bare (1̄11)-oriented monoclinic HfO₂ surface, one impact of a neutral 50 eV Ne atom, normal incidence, impact line 0.80 Å from an O atom 1.2 Å below the top and 1.59 Å from a Hf atom 1.2 Å below the top, slab at 0 K, at peak force on the projectile | r2SCAN (remark: not checked against measurements; one trajectory, not a mean) | potential energy U, with U = 0 for the slab at rest and the projectile infinitely far away: 17.70 eV